Computed values

At the r2SCAN+rVV10 level, SrPtGa6 (#123) shows a formation energy of -0.56 eV/atom.

At the r2SCAN+rVV10 level, Sr3NbON3 (#160) shows a formation energy of -1.62 eV/atom.

At the r2SCAN+rVV10 level, Zn4AsTe2Br (#82) shows a formation energy of -0.50 eV/atom.

At the DFT (r2SCAN) level, Pd4Be3Al (#229) shows a formation energy of -0.61 eV/atom.

According to DFT (r2SCAN), Tl2Te2Se (Pnma) has a formation energy of -0.25 eV/atom.

According to DFT (r2SCAN), LiW3O9 (#164) has a formation energy of -2.30 eV/atom.

At the r2SCAN+D3 level, Lu2H2OI2 (#156) shows a formation energy of -1.80 eV/atom.

At the DFT (r2SCAN) level, Mg2Hg2Al (#143) (no spin) shows a formation energy of -0.13 eV/atom.

At the hybrid DFT (HSE06) level, CaCdGe2O6 (R3) shows a formation energy of -1.90 eV/atom.

At the DFT (r2SCAN) level, FeIr (#221) shows a formation energy of -0.20 eV/atom.

At the hybrid DFT (HSE06) level, NaTa(BO3)2 (#148) shows a formation energy of -2.63 eV/atom.

At the r2SCAN+rVV10 level, PdZr2Se2S4 (R-3m) shows a formation energy of -1.29 eV/atom.

According to r2SCAN+rVV10, Li3Ag2B2 (R-3m) has a formation energy of -0.13 eV/atom.

At the DFT (r2SCAN) level, LiMnP (#129) shows a formation energy of -0.77 eV/atom.

At the DFT-PBEsol level, AcAgSb2 (I4/mmm) shows a formation energy of -0.73 eV/atom.

At the DFT (r2SCAN) level, orthorhombic perovskite HoTiO3 shows a formation energy of -3.57 eV/atom.

At the r2SCAN+rVV10 level, Nb2Se (#129) shows a formation energy of -0.63 eV/atom.

According to DFT-PBEsol, LaZrTaO6 (#150) has a formation energy of -3.30 eV/atom.

At the DFT (r2SCAN) level, Pt2Bi3Te (#156) shows a formation energy of -0.29 eV/atom.

According to r2SCAN+rVV10, Au4Sn5 (Imm2) has a formation energy of -0.05 eV/atom.

At the DFT (r2SCAN) level, wurtz-stannite Cu2MgSiS4 shows a formation energy of -0.85 eV/atom.

At the DFT (r2SCAN) level, LaRh2Al (#166) shows a formation energy of -0.92 eV/atom.

At the DFT (r2SCAN) level, Ag6ZnGa (#225) shows a formation energy of 0.01 eV/atom.

At the r2SCAN+U level, Li9Cr2F15 (C2/m) shows a formation energy of -3.13 eV/atom.